First-principles data

- PdCu3 on AlGaAs2(110): r2SCAN interfacial energy γ 0.90 J/m²
- Mo₂C in contact with AlP(001): r2SCAN interfacial energy γ 1.50 J/m²
- NbZn₃ in contact with 4H-SiC(0001̄): r2SCAN interfacial energy γ 1.69 J/m²
- TaNi2Ga on Si(110): r2SCAN interfacial energy γ 0.44 J/m²